{"formula": "TlRuBrCl6", "sg": "P1", "xc": "r2SCAN+rVV10 shifted to the HSE06 gap", "computed onset above band gap [eV]": 0.06, "onset of direct absorption at 10 per μm [eV]": 1.71, "direct absorption at 589 nm [per μm]": 0.80, "efficiency of an ideal solar cell 0.5 μm thick by direct absorption [%]": 26.7}
{"formula": "Ca3Sn2", "sg": "P43212", "xc": "r2SCAN shifted to the HSE06 gap", "computed onset above band gap [eV]": 0.33, "onset of direct absorption at 10 per μm [eV]": 0.98, "direct absorption at 589 nm [per μm]": 62, "efficiency of an ideal solar cell 0.5 μm thick by direct absorption [%]": 11.2}